monoclinic K4Sr2TiP4 in Cc, monoclinic | r2SCAN+rVV10 | average Bader charge of K: 0.74 e | average Bader charge of Sr: 1.42 e | average Bader charge of Ti: 1.54 e | average Bader charge of P: -1.83 e
hexagonal NbFe6Ge6 in P6/mmm, hexagonal | DFT-r2SCAN | ρλ along the worst axis: 26.2 ×10⁻¹⁶ Ω m²
Tl2BiFeO6 in C2/c | DFT-HSE06 | computed band gap Eg: 2.36 eV
Hf2ZrPd4As4 in Pm | DFT-r2SCAN | NN Pd–As separation: 2.47 Å | NN Hf–As separation: 2.63 Å | NN Zr–As separation: 2.77 Å